DFT results

amorphous Ga-Zn oxide (Ga:Zn = 1:2), O atom (bonded to 2 Ga and 1 Zn at 1.87 to 2.11 Å), defect-free, quenched sample 4 | HSE06 on r2SCAN geometries (remark: such values missed their lab check; a learned potential made the glass) | ¹⁷O C_Q 5.07 MHz
hydroxylated α-Al₂O₃(0001) slab bearing 15.3 bridging OH per square nanometer of surface, band of the skeletal bend at CH bonded to two C (the 3rd highest in wavenumber of 4 such; one mode per cell) at the reacting site after the step O-H* + SiPh(OMe)3 → O-SiPh(OMe)2* + MeOH, 1.4 nm² per periodic cell | r2SCAN+rVV10 (remark: the product may have lower forms) | proportion of the band due to the named motion 59 %